{"compound": "delafossite AgScO2", "space_group": "R-3m", "method": "r2SCAN meta-GGA", "remark": "without LO-TO splitting", "ω_max(Γ) [1/cm]": 640}
{"compound": "Pr2O2S", "space_group": "P-3m1", "system": "at T = 600 K", "method": "r2SCAN meta-GGA", "lattice component of thermal conductivity (κ_l) [W/(m K)]": 6.5, "isotope-pure lattice thermal conductivity (LTC) [W/(m K)]": 6.5, "lattice thermal conductivity κ_L for 100 nm grains [W/(m K)]": 4.3, "thermal diffusivity α (lattice only) [mm²/s]": 3.1, "volumetric specific heat at constant volume [MJ/(m³ K)]": 2.07, "heat-capacity-weighted anharmonic linewidth-to-frequency ratio in percent": 2.8}
{"compound": "CaRhF5", "space_group": "C2/c", "system": "hole carriers", "method": "HSE06 with spin–orbit coupling", "remark": "The holes are so heavy that they may hop rather than move in bands, which the calculation assumes", "Seebeck coefficient S at T = 300 K and doping concentration 1e+18 cm⁻³ [uV/K]": 774, "Seebeck coefficient S at T = 300 K and doping concentration 1e+19 cm⁻³ [uV/K]": 576, "Seebeck coefficient S at T = 300 K and doping concentration 1e+20 cm⁻³ [uV/K]": 377, "Seebeck coefficient S at T = 300 K and doping concentration 1e+21 cm⁻³ [uV/K]": 177}
{"compound": "GdScO3", "space_group": "Pnma", "method": "r2SCAN meta-GGA", "highest lattice vibrational frequency [1/cm]": 664, "mean vibrational frequency [1/cm]": 325, "Debye temperature from the mean phonon frequency [K]": 624, "widest gap in the phonon density of states [1/cm]": 33, "ZPE [meV/atom]": 60.5, "specific heat at constant volume at 298 K [J/(g K)]": 0.397}